rev-vdW-DF2 run on the reaction Ti(CH2)Cl3* → TiCl3* + CH2* on Al-terminated Al3Ti(110) finished: breaking Ti-C bond distance at the TS = 4.30 Å, magnitude of the TS imaginary frequency with the slab atoms held fixed = 27 cm^-1, ZPE correction to the forward barrier = -0.04 eV